Task: estimate the HSE06+D3 result for CaSnS2 (P21/m).
Answer: calculated band gap 0.74 eV

Task: estimate the r2SCAN+U result for KMn2P3O12 (No. 167).
Answer: V/N 12.2 Å3/atom

Q: What does DFT-r2SCAN give for the strontium bismuth oxide Sr13Bi6O4 (No. 123)?
A: The calculated band gap is 0.00 eV.

Q: What does DFT-r2SCAN give for K2MgSn (Cmcm) (no spin)?
A: The V/N is 37.4 Å3/atom.

Task: estimate the DFT-r2SCAN result for the (112) face of zinc silicon nitride (No. 115).
Answer: IP 5.78 eV

Q: What does DFT-r2SCAN give for the Fe-Co compound Fe3Co (No. 123)?
A: The incompressibility is 195 GPa.

Task: estimate the DFT-r2SCAN result for NiRh2Bi6 (Cm).
Answer: D_calc 10.99 g/cc, decomposition energy (negative if stable) 60 meV per atom, E_coh 3.34 eV atom⁻¹ and N(EF) 0.39 per eV per atom

Q: What does G0W0 from r2SCAN (with r2SCAN's spin-orbit coupling added) give for CdHSF (Pmn21)?
A: The calculated G0W0+SOC direct band gap is 3.29 eV and the calculated direct QP gap minus fundamental QP gap (G_0W_0, SOC included) is 0.00 eV.